DFT results

crystal; system; functional; result
gaseous Al(CH3O)F2; -; ωB97X-D3(BJ); electric dipole moment 2.13 D
gaseous Ru(Si(OH)3)2(tmm)(CO)2; tmm: trimethylenemethane; ωB97X-D3(BJ); electric dipole moment 2.01 D
an isolated pair of neutral Mo and Hg atoms; lowest electronic state found, positive if the Hg end is positive; scalar-relativistic r2SCAN; "dipole moment at a separation of 2.6 Å -0.16 D; dipole moment at a separation of 2.8 Å -0.13 D"
an isolated pair of neutral B and Tc atoms; lowest electronic state found, positive if the Tc end is positive; scalar-relativistic r2SCAN; "dipole moment at a separation of 0.125 Å 2.12 D; dipole moment at a separation of 0.15 Å 2.12 D; dipole moment at a separation of 0.2 Å 2.12 D; dipole moment at a separation of 0.25 Å 1.89 D; dipole moment at a separation of 0.3 Å 1.39 D; dipole moment at a separation of 0.35 Å 1.49 D"
gaseous GeMe2Br2; name: dibromodimethylgermane; ωB97M-V without VV10//ωB97X-D3(BJ); electric dipole moment 2.99 D
gaseous Hf(N(SiH3)2)(CH3)Cp2; -; ωB97X-D3(BJ); electric dipole moment 3.03 D
gaseous [GaCl2(OMe)]2; -; PBE0-D3(BJ); "molecular dipole moment 0.01 D; HOMO energy, E_HOMO -9.14 eV; calculated ε_LUMO − ε_HOMO 7.67 eV; ZPVE 240.3 kJ/mol; standard entropy S° at 298 K 538 J/(mol K); ω of the strongest IR band (harmonic) 1069 1/cm"
an isolated pair of neutral Be and Fe atoms; lowest electronic state found, positive if the Fe end is positive; scalar-relativistic r2SCAN; "dipole moment at a separation of 0.35 Å 2.26 D; dipole moment at a separation of 0.4 Å 2.26 D; dipole moment at a separation of 0.45 Å 2.27 D; dipole moment at a separation of 0.5 Å 2.30 D; dipole moment at a separation of 0.6 Å 2.32 D; dipole moment at a separation of 0.7 Å 2.30 D"
gaseous InH2Ph; -; PBE0-D3(BJ); "molecular dipole moment 0.77 D; HOMO energy, E_HOMO -7.35 eV; calculated ε_LUMO − ε_HOMO 5.57 eV; ZPVE 267.5 kJ/mol; standard entropy S° at 298 K 360 J/(mol K); ω of the strongest IR band (harmonic) 1804 1/cm"
gaseous Si(NMe2)3(OAc); -; PBE0-D3(BJ); "molecular dipole moment 1.81 D; HOMO energy, E_HOMO -6.27 eV; calculated ε_LUMO − ε_HOMO 6.00 eV; ZPVE 792.4 kJ/mol; standard entropy S° at 298 K 592 J/(mol K); ω of the strongest IR band (harmonic) 1032 1/cm"
an isolated pair of neutral Mn and Rb atoms; lowest electronic state found, positive if the Rb end is positive; scalar-relativistic r2SCAN; "dipole moment at a separation of 2 Å 5.61 D; dipole moment at a separation of 2.2 Å 5.77 D; dipole moment at a separation of 2.4 Å 5.96 D; dipole moment at a separation of 2.6 Å 6.17 D; dipole moment at a separation of 2.8 Å 6.41 D; dipole moment at a separation of 3 Å 6.67 D"
gaseous TaI5; -; PBE0-D3(BJ); "μ 0.00 D; HOMO eigenvalue -7.27 eV; calculated HOMO–LUMO separation 3.41 eV; zero-point vibrational energy 8.3 kJ/mol; standard entropy S° at 298 K 478 J/(mol K)"